Ge1 Pb2 S4 (space group P2_1/c, no. 14) | HSE06 | high-frequency dielectric constant: 7.20 | refractive index (RI): 2.68 | birefringence Δn: 0.200 | sub-bandgap reflectance: 0.209 | electronic part of the polarisability (α_el): 28.7 Å³ per formula unit